Computed values

Q: What does r²SCAN give for the recoil ejection of WH from the surface of initially clean W(110) with 28.3 H atoms added per nm² (collective outward-normal kick to WH, 10 W-W and 4 W-H surface bonds, W 1.73 Å below the highest atom, 0.85 nm² cell, 0 K)?
A: The mean length of its W–W bonds with the surface prior to the kick is 2.95 Å, the mean tungsten-hydrogen bond length to the surface before the kick is 1.87 Å, the W-H interatomic distance within the group, before the kick is 1.73 Å, the total QTAIM charge of the group prior to recoil is 0.38 e, the q(W) of the kicked atom (Bader partitioning, before recoil) is 0.55 e and the average QTAIM charge of the H atoms directly bonded to it before the impulse is -0.24 e.